We ran r2SCAN meta-GGA on RhCu2Al7 (#128) and found that its formation energy is -0.4 eV per atom.